Computed values

| formula | symmetry | system | functional | remark | result |
|---|---|---|---|---|---|
| cristobalite-like germanium diselenide | No. 122 | selenium-site tin (SnSe) | DD-RSH-CAM | - | distance from the Sn atom to its nearest neighbour, Se (charge +2) 2.76 Å; displacement of the Sn atom from the lattice site (charge +2) 1.79 Å; distance from the Sn atom to its nearest neighbour, Ge (charge 0) 2.75 Å; displacement of the Sn atom from the lattice site (charge 0) 1.04 Å; distance from the Sn atom to its nearest neighbour, Ge (charge -2) 2.70 Å; displacement of the Sn atom from the lattice site (charge -2) 0.92 Å |
| Sn_W with an adjacent Se vacancy in freestanding single-layer 2H-WSe2 | - | - | HSE06 | such sites, shapes and spins missed their lab check | distance from the Sn atom to its nearest neighbour, Se (charge -1) 2.73 Å; Bader charge of the Sn atom (charge -1) 0.96 e; net spin moment (charge -2) 0.0 μB; distance from the Sn atom to its nearest neighbour, Se (charge -2) 2.73 Å; Bader charge of the Sn atom (charge -2) 0.98 e |